DFT results

At the band alignment (HSE06, as a correction to r2SCAN+rVV10) level, the (01-12) surface of delafossite YCuO2 (space group R-3m) (against: GaAs) shows a HSE06 conduction band offset relative to GaAs for the most stable surface of 2.47 eV, a hole barrier height Φ$_{h}$ from GaAs (HSE06, most stable facet) of 0.02 eV and a barrier height min(Φ$_{e}$, Φ$_{h}$) from GaAs at the HSE06 level of 0.02 eV.
According to band alignment (HSE06, as a correction to r2SCAN+rVV10), the (100) facet of GeSi$_{2}$O$_{6}$ (space group Pnma) (against: GaAs) has a HSE06 conduction band offset relative to GaAs for the most stable surface of 0.25 eV, a hole barrier height Φ$_{h}$ from GaAs (HSE06, most stable facet) of 4.33 eV and a barrier height min(Φ$_{e}$, Φ$_{h}$) from GaAs at the HSE06 level of 0.25 eV.